Q: What does r2SCAN give for rhombohedral Ag6VF12 [R-3, No. 148]?
A: The hole mass (in the ab plane) is 13 m_e and the hole mass (along c) is 44 m_e.

Task: estimate the r2SCAN result for monoclinic LaNiAu [C2/m, No. 12].
Answer: nearest neighbours (Ni–Ni) 2.30 Å, nearest neighbours (Ni–Au) 2.55 Å and nearest neighbours (La–Ni) 3.10 Å

Task: estimate the r2SCAN+rVV10 result for KPu2Br5 [Immm].
Answer: formation energy -1.84 eV per atom

Task: estimate the HSE06 result for monoclinic C16H12N8PdPtS4 [C2/m, No. 12].
Answer: calculated band gap 2.24 eV

Task: estimate the r2SCAN+U result for Ca2Mn(PO4)2·2H2O [P-1].
Answer: elastic constant (C11) 163 GPa, elastic constant (C12) 63.9 GPa, elastic constant (C13) 45.5 GPa, elastic constant (C22) 134 GPa, elastic constant (C23) 49.4 GPa and elastic constant (C33) 151 GPa

Task: estimate the r2SCAN result for monoclinic Ag2Mo2O7 [C2/m, No. 12].
Answer: electrons per atom (filled shells, Ag 4d) 9.8, band centre from the valence band top (filled shells, Ag 4d) -1.31 eV, electrons per atom (filled shells, Mo 4d) 3.4, band centre from the valence band top (filled shells, Mo 4d) -5.05 eV, electrons per atom (filled shells, O 2p) 4.8 and band centre from the valence band top (filled shells, O 2p) -3.62 eV

Task: estimate the r2SCAN result for tetragonal Ti4Ir5Al [P4/mmm, No. 123].
Answer: reflectance (450 nm) 51 %, reflectance (550 nm) 45 %, reflectance (633 nm) 41 % and reflectance (650 nm) 40 %

Task: estimate the r2SCAN+U result for triclinic Ni2ScGeO6 [P1, No. 1].
Answer: hole mass (at 5° from [10−1]) 6.0 m_e, hole mass (at 9° from [101]) 9.0 m_e and hole mass (at 2° from the normal to the ac plane) 13 m_e

Q: What does r2SCAN+rVV10 give for Na2CaPbCl6 [R3]?
A: The electrons per atom (filled shells, Pb 6s) is 2.0, the band centre from the valence band top (filled shells, Pb 6s) is -5.63 eV, the electrons per atom (filled shells, Pb 6p) is 1.2, the electrons per atom (filled shells, Cl 3p) is 5.7 and the band centre from the valence band top (filled shells, Cl 3p) is -1.55 eV.

Q: What does r2SCAN give for Gd3ScO6 [Cmc21]?
A: The mean Bader charge (Gd) is 2.13 e, the mean Bader charge (Sc) is 2.00 e and the mean Bader charge (O) is -1.40 e.

Task: estimate the r2SCAN result for monoclinic Sc2Mo [C2/m, No. 12].
Answer: resistivity times mean free path along worst axis 32.7 ×10⁻¹⁶ Ω m² and spin polarisation of current 6 %

Task: estimate the r2SCAN+U result for cubic Ra2CrNpO6 [Fm-3m, No. 225].
Answer: energy above hull 0.0 meV/atom, density 9.38 g/cm³ and formation energy with spin-orbit coupling -3.094 eV/atom

Task: estimate the r2SCAN result for orthorhombic MgZr5Rh6 [Immm, No. 71].
Answer: absorption of a small sphere in water (400 to 700 nm) 15 μm²/μm³ and absorption of a small sphere in water (700 to 1350 nm) 7.1 μm²/μm³

Task: estimate the r2SCAN result for La3TcO7 [Cmcm].
Answer: formation energy -3.11 eV per atom

Q: What does r2SCAN+rVV10 give for monoclinic K2TbDySe4 [P2/m, No. 10]?
A: The mean Bader basin volume (K) is 21.1 Å³, the mean Bader basin volume (Tb) is 17.0 Å³, the mean Bader basin volume (Dy) is 16.6 Å³ and the mean Bader basin volume (Se) is 38.1 Å³.

Q: What does r2SCAN give for cubic Rh2Zn11 [I-43m, No. 217] (remark: metallic, and in good metals electrons carry most of the heat)?
A: The electronic thermal conductivity by Wiedemann Franz at 300 K is 31 W/(m K), the bulk over shear modulus is 2.25, the longitudinal sound speed is 4.74 km/s, the transverse sound speed is 2.51 km/s, the mean sound speed is 2.80 km/s, the Debye temperature is 346 K and the minimum lattice thermal conductivity is 0.94 W/(m K).